First-principles data

Compound  System  Method  Remark  Result
*MoN(CO) → *Mo(CO) + *N over Mo(110)  -  harmonic transition-state theory on RPBE//rev-vdW-DF2  -  log10 of the forward rate constant in s⁻¹ (200 °C) 5.7; log10 of the forward rate constant in s⁻¹ (300 °C) 6.9; log10 of the forward rate constant in s⁻¹ (400 °C) 7.8; log10 of the backward rate constant in s⁻¹ (300 °C, per site at unit coverages) 10.9
surface reaction HI* + Cl* → HCl* + I* on the Rh(111) surface  -  harmonic transition-state theory on r²SCAN+rVV10//rev-vdW-DF2  the same calculation in rev-vdW-DF2 missed its lab check on barriers; the slab's lower magnetic state isn't used  log10 of the forward rate constant in s⁻¹ (200 °C, per site at unit coverages) 12.4; log10 of the forward rate constant in s⁻¹ (300 °C, per site at unit coverages) 12.4; log10 of the forward rate constant in s⁻¹ (400 °C, per site at unit coverages) 12.3; log10 of the backward rate constant in s⁻¹ (300 °C, per site at unit coverages) 7.2
SiN_ads → N_ads + Si_ads step on the Si-terminated TaSi2(10-12) surface  -  harmonic transition-state theory on r²SCAN+rVV10//rev-vdW-DF2  the same calculation in rev-vdW-DF2 missed its lab check on barriers  log10 of the forward rate constant in s⁻¹ (200 °C) 1.6; log10 of the forward rate constant in s⁻¹ (300 °C) 3.5; log10 of the forward rate constant in s⁻¹ (400 °C) 4.9
reaction CH4* → CH3* + H* on Ir(111) precovered with 7.8 CH3 per nm²  1.03 nm² cell  harmonic transition-state theory on r²SCAN+rVV10//rev-vdW-DF2  the same calculation in rev-vdW-DF2 missed its lab check on clean surfaces' barriers; the barrier may be too high, as the path starts above the reactants' lowest state  log10 of the forward rate constant in s⁻¹ (200 °C) -6.7; log10 of the forward rate constant in s⁻¹ (300 °C) -3.9; log10 of the forward rate constant in s⁻¹ (400 °C) -2.0; log10 of the backward rate constant in s⁻¹ (300 °C, per site at unit coverages) 7.4; log10 of the reaction probability per collision from the gas (300 °C, if the layer doesn't block it) -15.5
*COOH → *CO2 + *H over Ru(10-15)  -  harmonic transition-state theory on RPBE//rev-vdW-DF2  -  log10 of the forward rate constant in s⁻¹ (200 °C) 4.0; log10 of the forward rate constant in s⁻¹ (300 °C) 5.6; log10 of the forward rate constant in s⁻¹ (400 °C) 6.7; log10 of the backward rate constant in s⁻¹ (300 °C, per site at unit coverages) 3.3
elementary step SiH3SiH2* → SiH3* + SiH2* over the Si termination of C49-TiSi2(021) indexed with a < c < b  -  harmonic transition-state theory on rev-vdW-DF2  this method missed its lab check on barriers  log10 of the forward rate constant in s⁻¹ (200 °C) 8.5; log10 of the forward rate constant in s⁻¹ (300 °C) 9.3; log10 of the forward rate constant in s⁻¹ (400 °C) 9.8; log10 of the backward rate constant in s⁻¹ (300 °C, per site at unit coverages) 5.1
reaction Al(CH3CH(CH2)CH3)2(Me-amd)* → Al(CH3CH(CH2)CH3)2* + Me-amd* on Al-terminated θ-CuAl2(001)  Me-amd: N,N'-dimethylacetamidinate  harmonic transition-state theory on optB88-vdW//rev-vdW-DF2  the same calculation in rev-vdW-DF2 missed its lab check on barriers; the path may rise further; only an estimate, as no saddle converged  log10 of the forward rate constant in s⁻¹ (200 °C) 2.6; log10 of the forward rate constant in s⁻¹ (300 °C) 4.4; log10 of the forward rate constant in s⁻¹ (400 °C) 5.7; log10 of the backward rate constant in s⁻¹ (300 °C, per site at unit coverages) 3.3; log10 of the reaction probability per collision from the gas (300 °C) -0.1
surface reaction CH3CO_ads → CH3C_ads + O_ads on NiSi(111), Ni/Si termination  -  harmonic transition-state theory on rev-vdW-DF2  this method missed its lab check on barriers  log10 of the forward rate constant in s⁻¹ (200 °C) 7.1; log10 of the forward rate constant in s⁻¹ (300 °C) 8.1; log10 of the forward rate constant in s⁻¹ (400 °C) 8.9; log10 of the backward rate constant in s⁻¹ (300 °C, per site at unit coverages) 0.9
CH2OH* → CHOH* + H* on the Si-terminated tetragonal MoSi2(112) surface  -  harmonic transition-state theory on optB88-vdW//rev-vdW-DF2  the same calculation in rev-vdW-DF2 missed its lab check on barriers; the barrier may be too low, as DFT didn't follow the whole path  log10 of the forward rate constant in s⁻¹ (200 °C) -2.0; log10 of the forward rate constant in s⁻¹ (300 °C) 0.6; log10 of the forward rate constant in s⁻¹ (400 °C) 2.4
reaction cyclo[C(CHC)CCHCHCH]* → cyclo[CCCHCHCH]* + CHC* on Al-terminated RuAl(100)  -  harmonic transition-state theory on RPBE//rev-vdW-DF2  -  log10 of the forward rate constant in s⁻¹ (200 °C) -1.8; log10 of the forward rate constant in s⁻¹ (300 °C) 0.8; log10 of the forward rate constant in s⁻¹ (400 °C) 2.7; log10 of the backward rate constant in s⁻¹ (300 °C, per site at unit coverages) 0.9
surface reaction CH3OH_ads → CH2OH_ads + H_ads on RhAl(110), Al/Rh termination  -  harmonic transition-state theory on r²SCAN+rVV10//rev-vdW-DF2  the same calculation in rev-vdW-DF2 missed its lab check on barriers  log10 of the forward rate constant in s⁻¹ (200 °C) 4.3; log10 of the forward rate constant in s⁻¹ (300 °C) 5.6; log10 of the forward rate constant in s⁻¹ (400 °C) 6.5; log10 of the backward rate constant in s⁻¹ (300 °C, per site at unit coverages) 4.8; log10 of the reaction probability per collision from the gas (300 °C) -4.0
fragmentation of surface-bound Mo(NH2)(CO)3 into surface-bound Mo(CO)3 and NH2 on the (001) face of beta-Mo2N terminated by molybdenum and nitrogen  -  harmonic transition-state theory on rev-vdW-DF2  this method missed its lab check on barriers  log10 of the forward rate constant in s⁻¹ (200 °C) 4.9; log10 of the forward rate constant in s⁻¹ (300 °C) 6.3; log10 of the forward rate constant in s⁻¹ (400 °C) 7.3; log10 of the backward rate constant in s⁻¹ (300 °C, per site at unit coverages) 9.2